Ge$_2$LaNi$_2$ [C2/c]
functional: r2SCAN
current spin polarization (I$_{maj}$ − I$_{min}$)/(I$_{maj}$ + I$_{min}$): 0.00 %
ω$_p$,min over all directions: 2.98 eV
max. eigenvalue of the ω$_p$ tensor: 3.39 eV
resistivity–MFP product: 16.5 10⁻¹⁶ Ω m²
resistivity × electron MFP, best axis: 15.3 10⁻¹⁶ Ω m²
resistivity times electron mean free path along the axis where the product is largest: 18.5 10⁻¹⁶ Ω m²

monoclinic NbTe2 [C2/m]
functional: r2SCAN
current spin polarization (I$_{maj}$ − I$_{min}$)/(I$_{maj}$ + I$_{min}$): 0.00 %
ω$_p$,min over all directions: 1.22 eV
max. eigenvalue of the ω$_p$ tensor: 3.14 eV
resistivity–MFP product: 40.6 10⁻¹⁶ Ω m²
resistivity × electron MFP, best axis: 20.5 10⁻¹⁶ Ω m²
resistivity times electron mean free path along the axis where the product is largest: 101.9 10⁻¹⁶ Ω m²

HfSbSc [I4/mmm]
functional: r2SCAN
current spin polarization (I$_{maj}$ − I$_{min}$)/(I$_{maj}$ + I$_{min}$): 0.00 %
ω$_p$,min over all directions: 2.83 eV
max. eigenvalue of the ω$_p$ tensor: 3.72 eV
resistivity–MFP product: 15.0 10⁻¹⁶ Ω m²
resistivity × electron MFP, best axis: 13.2 10⁻¹⁶ Ω m²
resistivity times electron mean free path along the axis where the product is largest: 20.8 10⁻¹⁶ Ω m²

BaNaNb$_2$O$_6$ [P4/mmm]
functional: r2SCAN
current spin polarization (I$_{maj}$ − I$_{min}$)/(I$_{maj}$ + I$_{min}$): 0.00 %
ω$_p$,min over all directions: 3.69 eV
max. eigenvalue of the ω$_p$ tensor: 3.80 eV
resistivity–MFP product: 21.7 10⁻¹⁶ Ω m²
resistivity × electron MFP, best axis: 20.6 10⁻¹⁶ Ω m²
resistivity times electron mean free path along the axis where the product is largest: 22.2 10⁻¹⁶ Ω m²